DFT results

| crystal | symmetry | method | volume [Å³/atom] |
|---|---|---|---|
| AgCuIn2Te4 | No. 121 | N12 | 31.6 |
| Be2Ge2PBi3 | No. 5 | PET-OMat-S (machine-learned potential) | 25.8 |